First-principles data

At the r²SCAN level, tetragonal Sr2Mg3InAg2 in No. 107 (remark: doubtful: it includes the strain energy of another functional's geometry) shows a formation energy referenced to the P4/mmm phases of SrMg2Ag and SrIn2Ag of -13.22 meV atom⁻¹.